Calculated properties

crystal, system, theory, remark, Ga 2p3/2 BE shift from the substrate signal [eV]
bare β-Ga2O3(010), "surface Ga atom (bonded to 4 O; 1.8 Å below the adsorbate-free surface's top heavy atom) beside reacted Si2Cl6 (split into Cl4Si2 (on O) and 2 × Cl (on Ga)), coverage 0.73 per nm²", PBEsol ΔSCF on r2SCAN+rVV10 geometries, "its lab check passed, but had no case like this; the surface is metastable, as it has a lower form; other products may be lower", 0.80